DFT results

With optB88-vdW, we obtain for TiGaO3 [R3c] (remark: doubtful: it includes the strain energy of another functional's geometry) an enthalpy of mixing ΔH_mix from the R-3c end members Ga2O3 and Ti2O3 of 115.0 meV per atom.